Simulation summary

r²SCAN ΔSCF on r²SCAN+rVV10 geometries gives a surface F atom (bonded to 2 Hf; 0.3 Å below the adsorbate-free surface's top heavy atom; one of 2 alike) beside intact adsorbed AlCl3 on fluorinated monoclinic HfO2(-111) surface (18.3 F/nm²) (coverage 0.76 × 10¹⁴ cm⁻²) (remark: its lab check passed, but had no case like this; the surface is metastable, as it has a lower form; a bond of the surface opens) a F 1s core-level binding energy (CLBE, from the surface's pre-adsorption vacuum level, aligned to one measured peak) of 692.33 eV.